Ba2Ag6In (space group No. 164) by MACE-MPA-0 (machine-learned potential) -> formation enthalpy -0.2 eV/atom
thallium hexafluorogermanate (space group No. 164), (11-20) face, 11.6 Å slab by r2SCAN -> electron affinity 2.7 eV
Ge5Te6 (space group C2/m) by r2SCAN -> density of states N(E) averaged over approximately EF ± 0.4 eV 0.440 states/eV per atom
Mg5Pd (space group No. 157) by r2SCAN-L -> density of states N(E) averaged over approximately EF ± 0.4 eV 0.382 states/eV per atom
cesium tetrafluoroarsenite (space group No. 5), (100) face, 11.4 Å slab by r2SCAN -> electron affinity 1.8 eV
ordered Ga0.25Al0.75As0.5P0.5 (space group No. 6) by HSE06@PBE -> calculated largest energy gap near the Fermi level 2.101 eV, calculated highest occupied to lowest unoccupied eigenvalue gap 2.101 eV
Mn3WFe2B4 (space group No. 38) by SevenNet-l3i5 (machine-learned potential) -> formation enthalpy -0.4 eV/atom
Sc2S (space group No. 129) by LDA -> density of states N(E) averaged over approximately EF ± 0.4 eV 0.847 states/eV per atom
V13Cr3 (space group No. 38), neutral vanadium antisite on the Cr site (next to 1 Cr and 7 V), Cr-rich limit, 32-atom supercell by PET-OMat-S (machine-learned potential) -> energy of formation 0.2 eV
rubidium iodate (space group No. 31), point defect F(O) (2-fold site), sublattice concentration 1/24 by PBEsol -> substitutional energy -0.6 eV
HfSnPt2Se8 (space group No. 2), point defect Ta(Sn), sublattice concentration 1/4 by mTASK -> density of states N(E) averaged over approximately EF ± 0.4 eV 0.140 states/eV per atom
WPt6Zn (space group No. 123), point defect V(Zn)^{0}, 32 atoms/cell by r2SCAN -> density of states N(E) averaged over approximately EF ± 0.4 eV 0.565 states/eV per atom
Cs2Br2Cl3F (space group No. 156) by PBEsol -> CsBrF2–CsBrCl2 mixing energy (P63/mmc endmembers as reference) 12.35 meV/atom
NiAlP (space group No. 216), (110) face, 11.5 Å slab by LDA -> density of states N(E) averaged over approximately EF ± 0.2 eV 0.203 states/eV per atom
YPd2ZnGa2 (space group No. 164), (11-20) face, 8.5 Å slab by PBEsol (remark: doubtful) -> density of states N(E) averaged over approximately EF ± 0.2 eV 0.473 states/eV per atom
NiTeO4 (space group No. 14) by HSE06 -> calculated largest energy gap near the Fermi level 2.628 eV, calculated highest occupied to lowest unoccupied eigenvalue gap 2.628 eV, largest on-site spin moment 1.755 μB
VNi5In (space group No. 123), point defect Va(Ni)^{0} (12-fold site), 28 atoms/cell by r2SCAN -> mean outward displacement of first-shell atoms from the defect site -0.042 Å, maximum host-atom displacement 0.043 Å
Au7AgIn6Sn2 (space group No. 25), point defect In(i)^{0}, 32-atom supercell, referenced to the pure elements by PBEsol -> energy of formation 1.3 eV
HfRuSi (space group No. 62), (100) face, 9.5 Å slab by r2SCAN+D3(BJ)-ATM -> density of states N(E) averaged over approximately EF ± 0.2 eV 0.643 states/eV per atom
iron monoboride (space group No. 63), (100) face, 8.5 Å slab by MS-B86bl -> magnetic moment 0.8 μB per atom
Li2MnBr4 (space group No. 65) by r2SCAN -> largest on-site spin moment 4.612 μB
Ba2MnB2O6 (space group No. 12), (100) face, 12.5 Å slab by PBEsol (remark: not the ground state) -> magnetic moment 0.5 μB per atom
Fe8Co2Si (space group C2/m), (001) surface, 11.9 Å film by r2SCAN+rVV10 -> surface energy per unit area 3.3 J/m2
SrCaMnBiO6 (space group No. 8) by r2SCAN -> density of states N(E) averaged over approximately EF ± 0.4 eV 0.161 states/eV per atom, spin polarisation of the electronic states near the Fermi level -1.71 %, largest on-site spin moment 2.968 μB, Ca2MnBiO6–Sr2MnBiO6 mixing energy (C2/m endmembers as reference) 6.576 meV/atom